Hf3Si(100) slab (space group I4/mmm), 8.2 Å thick film by WC → work function 3.95 eV
Sc4GaGeC2 (space group P-6m2), (11-20) surface, 6.5 Å film by hybrid DFT (HSE06) → work function 2.59 eV
CoSeS (space group P3m1), sheet, layer count 2 by TM (remark: doubtful) → work function 5.37 eV
Rb2CuAuCl2Br4 (space group I4/mmm), (100) surface, 3.7 Å film by DFT (PBEsol) (remark: doubtful) → work function 5.13 eV
VSnSe4, S on the Se site (S_Se) (next to 2 Sn and 1 V) in a sheet, S doping level: 12.5% by mBEEF (remark: doubtful) → work function 6.10 eV
SrMg2Rh(11-20) slab (space group R3m), 9.2 Å thick film by HISS → work function 3.15 eV
Mg5Pd (space group P4/mmm), (101) surface, 12.4 Å film by hybrid DFT (HSE06) → work function 3.57 eV
InAlAsSb(100) slab (space group Pmmn), 12.5 Å thick film by DFT (r2SCAN) (remark: doubtful) → work function 4.18 eV
TiCoAl4, (010) film, ~10 Å thick, indexed on the ordered crystal's axes by MVS → work function 4.34 eV
GeSbTe3 (space group P21/m), sheet, layer count 2 by rVV10 → work function 5.16 eV
Y5InAl4(110) slab (space group P4/mmm), 5.1 Å thick film by DFT (LDA) → work function 3.38 eV
Zr2PdGe2(100) slab (space group P4/mbm), 13.2 Å thick film by r²SCAN+D3(BJ)-ATM → work function 3.42 eV
Mg2CuAl, (0001) film, about 13 Å thick (on the ordered crystal's own axes), with Zn for the outermost Mg by HLE17 → work function 4.47 eV
HfTaS2Se2 (space group Cm), sheet, layer count 2 by rVV10 (remark: doubtful) → work function 5.36 eV
titanium diselenide (space group R-3m), sheet, layer count 3 by HSE06+D3(BJ) → work function 5.31 eV
BaMgAgGa(11-20) slab (space group R3m), 9.4 Å thick film by DFT (LDA) → work function 2.87 eV
RuNiSi(100) slab (space group Pnma), 8.2 Å thick film by hybrid DFT (HSE06) → work function 4.31 eV
Mn4AlSnC2(11-20) slab (space group P-6m2), 5.9 Å thick film by DFT (r2SCAN) (remark: not the ground state; doubtful) → work function 4.23 eV
AgZn4(110) slab (space group C2/m), 10.5 Å thick film by DFT (r2SCAN) → work function 4.33 eV
aluminum diboride, (10-11) film, ca. 10 Å thick by sX-LDA → work function 4.43 eV
Pd8Cu2In(001) slab (space group C2/m), 11.8 Å thick film by r²SCAN+rVV10 → work function 4.79 eV
Co5GeSi4(110) slab (space group P4/m), 4.5 Å thick film by hybrid DFT (HSE06) → work function 4.52 eV
Y4Ag2InGa(11-20) slab (space group R-3m), 12.8 Å thick film by DFT (LDA) → work function 3.83 eV
V3Ru3Ga2(11-20) slab (space group R3m), 4.2 Å thick film by hybrid DFT (HSE06) → work function 4.47 eV
ZrCoBC, (100) film, about 10 Å thick (on the ordered crystal's own axes), with Mn for the outermost Co by DFT (r2SCAN) → work function 4.17 eV
ScRuPtSn(100) slab (space group I-4m2), 6.4 Å thick film by DFT (r2SCAN) → work function 4.06 eV
La3FeC3(001) slab (space group Cmcm), 10.9 Å thick film by HSE12s (remark: doubtful) → work function 3.00 eV
neptunium diantimonide(110) slab (space group Cmce), 8.6 Å thick film by SOGGA → work function 3.72 eV
BaIrIn2 (space group Cmcm), (001) surface, 12.1 Å film by HSE03+SOC → work function 3.47 eV
AuIn2SnBi(11-20) slab (space group P3m1), 6.8 Å thick film by hybrid DFT (HSE06) → work function 3.96 eV
MgPdAu6(100) slab (space group I4/mmm), 4.0 Å thick film by DFT (PBEsol) → work function 5.03 eV
ScZr2N3 (space group P-3m1), (10-10) surface, 8.3 Å film by TM → work function 4.01 eV